Relaxed structures from a DFT study of Y on Zr's site next to a vacancy of O in HfZrO4 (Pc)

They can include metastable forms and reference structures, such as a clean host or a free molecule. Learned potentials proposed many of the starting structures, and made any amorphous part.

A periodic cell (Hf24O95YZr23, net moment 1 μB), relaxed in DD-r2SCAN (20.5% exact exchange):
143
Lattice="-5.2573 -10.0683 5.0593 -5.2122 5.0342 -10.1186 5.2723 -5.0342 -10.1186" pbc="T T T"
Zr -0.114 -1.181 -17.701
O -1.343 -4.865 -16.451
O -1.355 0.183 -16.433
O -0.679 -2.19 -15.894
Hf -2.393 -6.207 -15.167
Hf 0.209 -3.874 -15.163
Hf -2.402 -1.174 -15.164
O -3.801 -5.247 -13.911
O -1.225 -4.796 -13.948
O -3.78 -0.184 -13.91
O -1.164 0.189 -13.915
O -4.531 -7.918 -13.361
O -1.886 -7.275 -13.426
O -4.508 -2.886 -13.363
O 0.724 -2.867 -13.363
O -1.901 -2.143 -13.341
Zr -2.751 -8.89 -12.642
Y -0.064 -6.255 -12.61
Zr -5.361 -6.213 -12.641
Zr -2.718 -3.878 -12.646
Zr 2.505 -3.845 -12.636
Zr -0.119 -1.177 -12.636
Zr -2.742 1.175 -12.643
O -3.997 -10.265 -11.373
O -1.366 -9.884 -11.377
O -3.984 -5.221 -11.374
O 3.903 -4.837 -11.376
O -3.988 -0.183 -11.371
O -1.371 0.198 -11.372
O 1.329 -5.147 -11.32
O -1.368 -4.832 -11.338
O -3.323 -7.884 -10.835
O -5.933 -7.214 -10.819
O -3.309 -2.845 -10.818
O 1.929 -2.804 -10.831
O -5.924 -2.186 -10.819
O -0.681 -2.165 -10.81
O -3.312 2.185 -10.824
O -0.732 -7.255 -10.702
Hf -2.425 -11.24 -10.115
Hf -5.041 -8.903 -10.121
Hf 0.201 -8.911 -10.098
Hf -2.415 -6.207 -10.1
Hf 2.816 -6.18 -10.127
Hf -5.03 -3.869 -10.115
Hf 0.207 -3.855 -10.107
Hf -2.417 -1.17 -10.115
Hf -5.036 1.172 -10.109
O -3.801 -10.255 -8.857
O -3.807 -5.219 -8.854
O -6.427 -4.852 -8.864
O 4.056 -4.85 -8.862
O -3.801 -0.184 -8.857
O -6.417 0.18 -8.859
O -1.179 0.195 -8.853
O -1.183 -9.879 -8.849
O 1.437 -5.225 -8.832
O -1.18 -4.838 -8.833
O -1.901 -12.226 -8.312
O -4.533 -7.913 -8.31
O 0.719 -7.914 -8.296
O -7.162 -7.195 -8.306
O 3.332 -7.209 -8.331
O -4.531 -2.886 -8.288
O 0.714 -2.868 -8.295
O -7.147 -2.168 -8.298
O -1.916 -2.153 -8.291
O -4.528 2.168 -8.314
O -1.933 -7.172 -8.245
Zr -0.133 -11.246 -7.576
Zr -2.757 -8.888 -7.575
Zr 2.496 -8.892 -7.573
Zr -5.382 -6.228 -7.609
Zr -0.134 -6.217 -7.576
Zr -8.013 -3.857 -7.595
Zr -2.748 -3.859 -7.583
Zr 2.485 -3.853 -7.576
Zr -5.369 -1.177 -7.584
Zr -0.136 -1.175 -7.584
Zr -2.757 1.186 -7.582
O 1.243 -10.255 -6.313
O -4.007 -10.235 -6.314
O -1.377 -9.875 -6.312
O -3.998 -5.252 -6.33
O -9.244 -5.236 -6.322
O 1.238 -5.224 -6.304
O -6.623 -4.846 -6.329
O -1.384 -4.841 -6.295
O -3.999 -0.189 -6.324
O -1.378 0.197 -6.317
O -0.699 -12.241 -5.762
O 1.924 -7.891 -5.761
O -5.944 -7.209 -5.776
O -8.569 -2.857 -5.787
O 1.919 -2.856 -5.759
O -0.702 -2.179 -5.762
O -3.324 2.187 -5.777
O -3.315 -7.887 -5.747
O -0.696 -7.207 -5.739
O -3.34 -2.867 -5.745
O -5.918 -2.178 -5.747
Hf 0.193 -13.928 -5.059
Hf -5.058 -8.889 -5.055
Hf 0.193 -8.905 -5.054
Hf -7.676 -6.211 -5.056
Hf -5.078 -3.917 -5.139
Hf 0.189 -3.865 -5.056
Hf -2.442 -1.166 -5.073
Hf -2.435 -11.223 -5.049
Hf -2.426 -6.204 -5.047
O -3.822 -10.241 -3.794
O -1.199 -9.866 -3.79
O -9.055 -5.222 -3.804
O -3.81 -5.102 -3.805
O -6.407 -4.851 -3.806
O -1.167 -4.862 -3.782
O -3.775 -0.146 -3.828
O -1.184 0.168 -3.798
O -4.533 -7.873 -3.257
O -2.007 -2.166 -3.252
O -1.93 -12.221 -3.239
O -7.163 -7.189 -3.248
O -1.937 -7.171 -3.221
O 0.675 -2.875 -3.24
Zr -2.768 -8.887 -2.522
Zr -5.391 -6.204 -2.514
Zr -0.123 -6.237 -2.518
Zr -2.691 -3.896 -2.493
Zr -0.155 -1.177 -2.525
O -4.018 -10.254 -1.259
O -1.395 -9.879 -1.258
O -3.994 -5.228 -1.256
O -1.385 -4.861 -1.237
O -3.413 -2.79 -0.821
O -3.335 -7.899 -0.698
O -5.954 -7.211 -0.712
O -0.753 -2.207 -0.737
Hf -2.451 -11.235 -0.003
Hf -5.077 -8.903 0.002
Hf -2.445 -6.226 0.018
O -3.836 -10.258 1.257
O -3.822 -5.222 1.266
O -4.563 -7.906 1.807

A periodic cell (Hf24O95YZr23, charge +2, net moment 1 μB), relaxed in r2SCAN:
143
Lattice="-5.2808 -10.1022 5.078 -5.2348 5.0511 -10.1561 5.2962 -5.0511 -10.1561" pbc="T T T"
Zr -0.116 -1.186 -17.767
O -1.359 -4.887 -16.494
O -1.363 0.177 -16.488
O -0.693 -2.206 -15.966
Hf -2.4 -6.235 -15.225
Hf 0.204 -3.883 -15.22
Hf -2.421 -1.18 -15.223
O -3.807 -5.277 -13.952
O -1.241 -4.802 -13.985
O -3.783 -0.187 -13.954
O -1.154 0.184 -13.971
O -1.783 -7.346 -13.513
O -4.503 -7.939 -13.408
O -4.527 -2.905 -13.422
O 0.721 -2.888 -13.412
O -1.913 -2.147 -13.395
Zr -2.734 -8.944 -12.746
Zr -5.373 -6.228 -12.695
Zr -2.74 -3.872 -12.692
Zr 2.51 -3.855 -12.684
Zr -0.112 -1.186 -12.675
Zr -2.761 1.176 -12.69
Y -0.102 -6.186 -12.615
O -4.002 -10.269 -11.422
O -1.358 -9.915 -11.424
O -3.998 -5.233 -11.39
O 3.896 -4.873 -11.407
O -1.365 -4.842 -11.356
O -4.006 -0.187 -11.401
O -1.383 0.203 -11.417
O 1.311 -5.13 -11.331
O -3.253 -7.848 -10.899
O -5.888 -7.26 -10.857
O -3.325 -2.849 -10.853
O 1.94 -2.789 -10.873
O -5.955 -2.219 -10.859
O -3.364 2.202 -10.874
O -0.89 -7.376 -10.773
O -0.686 -2.162 -10.846
Hf -2.433 -11.285 -10.154
Hf 2.802 -6.192 -10.165
Hf -2.429 -1.163 -10.156
Hf -5.075 -8.981 -10.141
Hf 0.215 -9.02 -10.121
Hf -2.451 -6.121 -10.079
Hf -5.059 -3.877 -10.138
Hf 0.225 -3.821 -10.114
Hf -5.058 1.165 -10.135
O -3.806 -10.293 -8.892
O -1.186 -9.918 -8.875
O -6.455 -4.877 -8.898
O 4.078 -4.875 -8.898
O -3.813 -0.182 -8.883
O -6.445 0.177 -8.875
O -1.178 0.216 -8.887
O -3.827 -5.21 -8.847
O 1.45 -5.234 -8.848
O -1.172 -4.84 -8.847
O -4.537 -7.941 -8.369
O 0.728 -7.914 -8.398
O -7.192 -7.233 -8.353
O 3.344 -7.247 -8.4
O -4.549 2.188 -8.361
O -1.914 -12.274 -8.349
O -1.94 -7.178 -8.268
O -4.562 -2.894 -8.305
O 0.733 -2.856 -8.317
O -7.183 -2.185 -8.319
O -1.925 -2.15 -8.325
Zr -5.415 -6.279 -7.652
Zr -0.139 -11.299 -7.588
Zr -2.761 -8.906 -7.597
Zr 2.512 -8.922 -7.597
Zr -0.133 -6.239 -7.585
Zr -8.07 -3.878 -7.634
Zr 2.503 -3.86 -7.597
Zr -2.755 -3.831 -7.574
Zr -5.388 -1.176 -7.606
Zr -0.136 -1.157 -7.615
Zr -2.768 1.198 -7.613
O -6.674 -4.885 -6.371
O -4.026 -10.258 -6.335
O 1.246 -10.292 -6.33
O -1.382 -9.906 -6.326
O -9.318 -5.265 -6.347
O -4.032 -5.295 -6.332
O 1.234 -5.231 -6.313
O -1.407 -4.852 -6.29
O -4.023 -0.172 -6.341
O -1.385 0.212 -6.34
O -0.704 -12.29 -5.778
O -3.331 -7.893 -5.773
O 1.907 -7.898 -5.81
O -5.99 -7.247 -5.815
O -8.605 -2.876 -5.805
O -3.402 -2.852 -5.763
O 1.946 -2.86 -5.772
O -5.944 -2.195 -5.77
O -0.719 -2.19 -5.797
O -3.35 2.208 -5.797
O -0.721 -7.229 -5.743
Hf -5.153 -3.977 -5.25
Hf 0.191 -13.978 -5.079
Hf -2.443 -11.249 -5.06
Hf -5.074 -8.914 -5.083
Hf 0.191 -8.941 -5.079
Hf -7.723 -6.255 -5.084
Hf 0.189 -3.867 -5.073
Hf -2.458 -1.159 -5.109
Hf -2.437 -6.216 -5.042
O -3.832 -10.258 -3.804
O -1.198 -9.884 -3.798
O -9.09 -5.247 -3.828
O -6.423 -4.867 -3.842
O -3.855 -4.871 -3.775
O -1.144 -4.882 -3.774
O -3.815 -0.178 -3.829
O -1.202 0.164 -3.811
O -4.529 -7.847 -3.306
O -7.194 -7.201 -3.262
O 0.663 -2.884 -3.254
O -2.064 -2.189 -3.304
O -1.915 -12.262 -3.249
O -1.966 -7.161 -3.214
Zr -2.77 -8.916 -2.527
Zr -0.102 -6.272 -2.525
Zr -5.409 -6.225 -2.518
Zr -0.178 -1.187 -2.544
Zr -2.592 -3.91 -2.423
O -4.039 -10.286 -1.265
O -1.398 -9.931 -1.261
O -3.973 -5.262 -1.242
O -1.362 -4.92 -1.203
O -3.62 -2.714 -0.975
O -0.875 -2.304 -0.808
O -3.352 -7.942 -0.691
O -5.974 -7.232 -0.72
Hf -2.458 -11.269 -0.003
Hf -5.106 -8.94 -0.001
Hf -2.448 -6.288 0.037
O -3.857 -10.308 1.252
O -3.839 -5.241 1.276
O -4.593 -7.941 1.81

A periodic cell (Hf24O95YZr23, net moment 1 μB), relaxed in r2SCAN:
143
Lattice="-5.2808 -10.1022 5.078 -5.2348 5.0511 -10.1561 5.2962 -5.0511 -10.1561" pbc="T T T"
Zr -0.112 -1.185 -17.769
O -1.351 -4.881 -16.508
O -1.363 0.184 -16.491
O -0.681 -2.199 -15.95
Hf -2.402 -6.227 -15.226
Hf 0.211 -3.887 -15.222
Hf -2.41 -1.178 -15.222
O -3.813 -5.267 -13.963
O -1.224 -4.81 -13.999
O -3.791 -0.187 -13.961
O -1.163 0.192 -13.966
O -1.898 -7.294 -13.474
O -4.553 -7.946 -13.411
O -4.531 -2.898 -13.413
O 0.724 -2.88 -13.413
O -1.913 -2.148 -13.391
Zr -2.761 -8.92 -12.692
Y -0.064 -6.275 -12.66
Zr -5.383 -6.233 -12.691
Zr -2.728 -3.891 -12.696
Zr 2.518 -3.859 -12.686
Zr -0.118 -1.181 -12.685
Zr -2.752 1.179 -12.692
O -4.017 -10.3 -11.412
O -1.374 -9.917 -11.415
O -4.003 -5.239 -11.414
O 1.332 -5.166 -11.36
O 3.918 -4.852 -11.415
O -1.375 -4.849 -11.38
O -4.008 -0.184 -11.409
O -1.38 0.199 -11.41
O -3.337 -7.908 -10.873
O -5.959 -7.241 -10.858
O -3.323 -2.853 -10.855
O 1.938 -2.811 -10.869
O -5.95 -2.197 -10.857
O -3.326 2.195 -10.862
O -0.684 -2.175 -10.848
O -0.733 -7.282 -10.742
Hf -2.434 -11.278 -10.155
Hf -5.062 -8.933 -10.161
Hf 2.83 -6.2 -10.166
Hf -5.05 -3.883 -10.155
Hf -2.426 -1.174 -10.155
Hf 0.204 -8.942 -10.139
Hf -2.423 -6.229 -10.141
Hf 0.21 -3.868 -10.147
Hf -5.057 1.177 -10.148
O -3.812 -10.292 -8.889
O -1.183 -9.91 -8.882
O -3.819 -5.239 -8.888
O 1.449 -5.245 -8.864
O -6.451 -4.865 -8.897
O -1.179 -4.853 -8.866
O 4.08 -4.863 -8.894
O -3.812 -0.187 -8.888
O -6.44 0.184 -8.891
O -1.178 0.199 -8.885
O 3.343 -7.23 -8.361
O -1.913 -12.265 -8.343
O -4.556 -7.942 -8.341
O 0.718 -7.943 -8.327
O -7.198 -7.218 -8.338
O -1.944 -7.194 -8.277
O -4.555 -2.898 -8.319
O 0.714 -2.879 -8.326
O -7.182 -2.172 -8.328
O -1.927 -2.159 -8.323
O -4.552 2.173 -8.345
Zr -0.133 -11.284 -7.606
Zr -2.768 -8.918 -7.606
Zr 2.508 -8.922 -7.604
Zr -5.405 -6.249 -7.641
Zr -0.133 -6.239 -7.607
Zr -8.048 -3.87 -7.626
Zr -2.759 -3.873 -7.615
Zr 2.497 -3.866 -7.606
Zr -5.391 -1.181 -7.615
Zr -0.136 -1.179 -7.614
Zr -2.767 1.19 -7.612
O -4.018 -5.272 -6.352
O -4.028 -10.27 -6.334
O 1.246 -10.29 -6.334
O -1.386 -9.907 -6.332
O -9.287 -5.255 -6.342
O 1.24 -5.242 -6.324
O -6.655 -4.862 -6.35
O -1.393 -4.857 -6.315
O -4.02 -0.189 -6.344
O -1.388 0.198 -6.337
O -0.702 -12.285 -5.781
O -3.33 -7.91 -5.766
O 1.932 -7.914 -5.78
O -5.97 -7.236 -5.796
O -0.7 -7.234 -5.758
O -8.606 -2.864 -5.807
O -3.355 -2.874 -5.765
O 1.927 -2.862 -5.779
O -5.944 -2.187 -5.763
O -0.706 -2.189 -5.781
O -3.339 2.198 -5.796
Hf -5.099 -3.933 -5.162
Hf 0.195 -13.975 -5.081
Hf -2.444 -11.261 -5.07
Hf -5.078 -8.919 -5.076
Hf 0.195 -8.935 -5.075
Hf -7.709 -6.232 -5.078
Hf -2.436 -6.224 -5.067
Hf 0.19 -3.878 -5.077
Hf -2.454 -1.171 -5.093
O -3.834 -10.278 -3.807
O -1.199 -9.896 -3.804
O -9.09 -5.241 -3.818
O -3.824 -5.117 -3.821
O -6.43 -4.862 -3.819
O -1.167 -4.876 -3.796
O -3.789 -0.149 -3.842
O -1.185 0.171 -3.812
O -1.942 -12.26 -3.252
O -4.556 -7.9 -3.27
O -7.198 -7.21 -3.261
O 0.674 -2.887 -3.252
O -2.022 -2.171 -3.264
O -1.95 -7.191 -3.233
Zr -2.779 -8.917 -2.534
Zr -0.122 -6.258 -2.53
Zr -5.414 -6.223 -2.526
Zr -2.702 -3.908 -2.502
Zr -0.154 -1.181 -2.537
O -4.039 -10.289 -1.261
O -1.404 -9.912 -1.26
O -4.014 -5.247 -1.258
O -1.393 -4.878 -1.237
O -3.424 -2.799 -0.816
O -3.35 -7.924 -0.698
O -5.981 -7.239 -0.713
O -0.756 -2.216 -0.737
Hf -2.46 -11.273 -0.006
Hf -5.099 -8.933 -0.001
Hf -2.454 -6.247 0.016
O -3.849 -10.296 1.261
O -3.834 -5.242 1.271
O -4.588 -7.935 1.813
